SrIn2 (Imma); DFT-PBEsol; electron-phonon resistivity at 300 K: 38.1 μΩ-cm
Cu2InMg3 (P4/mmm); DFT-r2SCAN; electron-phonon resistivity at 300 K: 5.9 μΩ-cm
NbZr3C2N2 (Cmmm), on the lattice of HfZr3C2N2; DFT-r2SCAN; electron-phonon resistivity at 300 K: 26.8 μΩ-cm
TiPtRu2 (P4/mmm); DFT-PBEsol; electron-phonon resistivity at 300 K: 18.0 μΩ-cm
MgRh5 (P-62m); DFT-r2SCAN; electron-phonon resistivity at 300 K: 30.6 μΩ-cm
BaCuZn (P-6m2); DFT-PBEsol; electron-phonon resistivity at 300 K: 20.9 μΩ-cm
OScZr (P4/nmm); DFT-PBEsol; electron-phonon resistivity at 300 K: 44.9 μΩ-cm
PtPdAl2 (Fm-3m); DFT-r2SCAN; electron-phonon resistivity at 300 K: 10.4 μΩ-cm
Ir2TaZr5 (P-4m2), keeping the Ti5TaIr2 lattice; DFT-PBEsol; electron-phonon resistivity at 300 K: 29.3 μΩ-cm
Sr2Ag2SiGe (P4mm); DFT-r2SCAN; electron-phonon resistivity at 300 K: 38.2 μΩ-cm
GeNiPt (P4/nmm); DFT-PBEsol; electron-phonon resistivity at 300 K: 11.7 μΩ-cm
PtZnAg2 (P-6m2), on the lattice of PtAuAg2; DFT-r2SCAN; electron-phonon resistivity at 300 K: 7.1 μΩ-cm